Compound  Symmetry  System  Method  Remark  Result
Ti₆GeSi₂  P31m  -  LDA  -  density of states within about 0.4 eV of the Fermi level 0.754 states/eV per atom
Zr₂Bi₄Ag₃LiO₈Se₄  C222  -  r2SCAN  -  energy of formation -1.57 eV per atom
Rh₆CaAs₄  P6̄m2  neutral v_Rh center (4-fold site), 33-atom cell, from the pure elements  PET-OMat-S (machine-learned potential)  -  defect formation energy 0.88 eV
RhRu₃(100) slab  Imm2  5.4 Å film  HSE06  -  work function 4.55 eV
Ir₅Cr(101̄0) slab  P6̄2m  8.1 Å film  SevenNet-l3i5 (machine-learned potential)  -  surface energy 3.12 J/m²
NaGaGeO4  I-4  Al substituting for Ga, 1 in 5  r2SCAN  -  lattice constant a 5.086 Å; lattice constant c 7.673 Å; mean distance from the doped site to its 4 nearest neighbours 1.749 Å; change in volume per atom -0.347 %
SnAg₈(001) slab  I4/mmm  4.1 Å film  PBEsol  doubtful  work function 4.38 eV
HfY₂P₃(110) slab  I4/mmm  13.6 Å film  rMS-RPBEl  -  density of states within about 0.2 eV of the Fermi level 0.261 states/eV per atom
TiAg₂MgS₄  I4̄  -  PBEsol+DMFT  -  largest lasting moment of a d shell in the paramagnet 0.000 μB; largest instantaneous moment of a d shell 1.474 μB
Zn₆CdO₇  C2  -  PBEsol  -  shear modulus (Hill average) 35.08 GPa; Young's modulus (Hill average) 97.04 GPa; Poisson's ratio (Hill average) 0.383
ZnGaInO₄  R3m  Tl_Zn center, 1 in 4  LDA  doubtful: it includes the strain energy of another functional's geometry  substitution energy 2.78 eV
PdCa₃Ba(101̄0) slab  P6₃/mmc  7.0 Å film  r2SCAN  -  surface energy 0.40 J/m²
Al₃BAs₂P₂  Cm  -  PET-MAD-S 1.6 (machine-learned potential)  -  bulk modulus 84 GPa
CuAu₃Ag₃  Imm2  -  PET-OMat-S (machine-learned potential)  -  energy of formation -0.04 eV per atom
CoHfSr₂O₆  I4/mmm  C_O center, 1 in 18  r2SCAN  -  density of states within about 0.4 eV of the Fermi level 0.232 states/eV per atom; spin polarisation near the Fermi level -53.99 %; net spin moment of the cell 1 μB; largest spin moment on one atom 0.402 μB
Ba₂SeTe(112̄0) slab  R3̄m  14.3 Å film  HSE06  -  calculated band gap 2.29 eV